| compound | system | functional | remark | defect-induced shift in the W 4f binding energy of the same atom [eV] | initial-state W 4f binding energy shift relative to the same atom in the defect-free structure [eV] | final-state contribution to the W 4f core-level shift relative to the same atom without the defect [eV] |
|---|---|---|---|---|---|---|
| metal-insulator-metal stack (amorphous HfO<sub>2</sub>, W(110) electrodes, O excess of 6.2 atoms/nm²) | W atom (bonded to 3 O at 2.07 to 2.29 Å and 6 W at 2.71 to 3.31 Å; bonded to the added O; in the electrode's outer plane) at interstitial O (1.3 Å outside the electrode's outer plane) in a stack | PBEsol ΔSCF on r2SCAN geometries | atoms' shifts narrowly missed their lab check; one small model of the interface; the stack has a lower, rebuilt form; includes a wider rearrangement of the stack | 0.46 | 0.46 | 0.00 |